First-principles data

| Compound | Symmetry | System | Method | Result |
|---|---|---|---|---|
| NiAuIn₄ | P4/mmm | - | HSE06 | mean atomic volume 21.5 Å³ per atom |
| Co₅Al₄Ge | P4/mmm | +0.5% uniaxial strain along [001] | r²SCAN | magnetic moment per atom 0.16 μB per atom |